DFT results

Formula  Symmetry  System  Theory  Static dielectric constant ε_0  experiment
10H-SiC  #156  under biaxial strain of -0.5% in the (10-10) plane  r2SCAN  9.9  unstrained SiC (hexagonal, P63mc): static permittivity 10.3